Simulation summary

Crystal; Case; Functional; Remark; Result
m-hafnium oxide; Y-for-Hf substitution next to an Y-for-Hf substitution (YHf–YHf), charge -1, spin 1/2, about C1 symmetry, nucleus: Hf with 7 O at 2.04 to 2.26 Å, 3.89 Å from the atom with the most spin; r2SCAN on HSE06 geometries; "a lower, rearranged state exists; the isotropic part lacks core polarization"; "isotropic ¹⁷⁷Hf hyperfine coupling a -4.09 MHz; axial ¹⁷⁷Hf hyperfine coupling b (A∥ = a + 2b) -0.08 MHz"
amorphous SiO₂ surface with 1.4 free OH/nm²; "etch step (*O)2SiF2 + HF(g) + H2O(g) → (*O)SiF3 + *OH + H2O(g) (HF breaking the Si-O back bond, with H2O as the proton's relay; once the site has reacted with 1 HF), cleavage of the 1.61 Å bond of the Si initially coordinated by F at 1.58 and 1.58 Å and O at 1.59 and 1.61 Å, cell area 1.45 nm²"; transition-state theory on HSE06-D3(BJ)//r2SCAN+rVV10; "r2SCAN+rVV10 missed its lab check on barriers; one patch of a glass that a learned potential made; one site of one small amorphous model; the surface is metastable, as it has a lower form"; "log10 of the rate constant of crossing the barrier in s⁻¹ (from the adsorbed state, 25 °C) -7.8; log10 of the rate constant of crossing the barrier in s⁻¹ (from the adsorbed state, 250 °C) 0.2; log10 of the rate constant of crossing the barrier in s⁻¹ (from the adsorbed state, 600 °C) 4.5"